zircon-type EuVO4 by RPBE -> average volume per atom 14.9 Å³ per atom
monoclinic SrGa2O4 (P21/c) by RPBE -> static dielectric constant 12.1 [lab value: static permittivity = 9.2 (ceramic, microwave frequency, sintered at 1275 C)]